DFT results

Task: estimate the PET-MAD-S 1.6 (machine-learned potential) result for the Sr-Pt-Al compound SrPtAl<sub>6</sub> [#123].
Answer: cell volume per atom 20.0 A^3/atom

Q: What does DFT-r2SCAN give for SnGe<sub>2</sub>Si<sub>3</sub>C<sub>2</sub> [#8]?
A: The cell volume per atom is 16.9 A^3/atom.

Q: What does DFT-PBEsol give for RbHgBiBr6 [P312]?
A: The cell volume per atom is 38.3 A^3/atom.

Task: estimate the DFT-r2SCAN result for ordered In<sub>0.5</sub>Ga<sub>1.5</sub>S<sub>3</sub> [#1].
Answer: cell volume per atom 22.9 A^3/atom

Q: What does DFT-r2SCAN give for the Ca-Mg-Au compound Ca<sub>2</sub>MgAu [#123]?
A: The cell volume per atom is 27.3 A^3/atom.

Task: estimate the MACE-MPA-0+D3(BJ) (machine-learned potential) result for sodium lithium oxide (NaLi<sub>5</sub>O<sub>6</sub>) [#155].
Answer: cell volume per atom 9.4 A^3/atom

Q: What does DFT-r2SCAN give for Li2TlAsS4 [I-42m]?
A: The cell volume per atom is 22.7 A^3/atom.

Task: estimate the DFT (LDA) result for chalcopyrite zinc silicon arsenide.
Answer: cell volume per atom 20.7 A^3/atom

Q: What does r²SCAN+rVV10 give for 1T-tantalum carbosulfide?
A: The cell volume per atom is 16.0 A^3/atom.

Q: What does DFT-r2SCAN give for Ti<sub>6</sub>NO<sub>2</sub> [#162]?
A: The cell volume per atom is 12.1 A^3/atom.

Q: What does SevenNet-l3i5+D3(BJ) (machine-learned potential) give for CdGa4P4Se [Cm]?
A: The cell volume per atom is 21.6 A^3/atom.

Task: estimate the DFT-HSE06 result for the Mo-W-Ru-Cu compound MoW<sub>3</sub>Ru<sub>10</sub>Cu<sub>2</sub> [#44].
Answer: cell volume per atom 13.6 A^3/atom

Q: What does r²SCAN+D3(BJ) give for TiSnTaS6 [Cm]?
A: The cell volume per atom is 20.8 A^3/atom.

Task: estimate the DFT (LDA) result for K<sub>2</sub>SrPbGe<sub>2</sub>O<sub>7</sub> [#143].
Answer: cell volume per atom 17.0 A^3/atom

Task: estimate the DFT-r2SCAN result for calcium palladium antimonide (Ca<sub>2</sub>Pd<sub>3</sub>Sb) [#194].
Answer: cell volume per atom 20.1 A^3/atom

Task: estimate the PET-OMat-S (machine-learned potential) result for barium zinc selenide (BaZnSe<sub>2</sub>) [#84].
Answer: cell volume per atom 36.6 A^3/atom